## cubic In₂O₃, Vac_In–Hᵢ complex, charge state -2, at the In site coordinated by 6 O at 2.13–2.23 Å
r2SCAN meta-GGA results
mean QTAIM charge q(In) of 2 atoms 3.3 Å from the centre of the defect: 1.93 e
mean QTAIM charge q(In) of 2 atoms 3.5 Å from the centre of the defect: 1.92 e
Bader charge on a single In atom at 3.6 Å from the defect centre: 1.94 e
mean QTAIM charge q(O) of 2 atoms 3.8 Å from the centre of the defect: -1.29 e
mean QTAIM charge q(In) of 2 atoms 3.8 Å from the centre of the defect: 1.94 e

## clean amorphous InGaZnO₄, surface In atom (bonded to 3 O, and to C of the adsorbate; 0.6 Å below the adsorbate-free surface's top heavy atom) beside reacted AlMe3 (split into C2H6Al (on O and Zn) and CH3 (on In)), coverage = 0.86/nm2
r2SCAN on r2SCAN+rVV10 geometries results
remark: one small patch, and a learned potential made the glass; other products may be lower
ground-state q_Bader(In): 1.63 e
atoms-in-molecules (AIM) charge on In with the core vacancy present and its charge counted: 2.05 e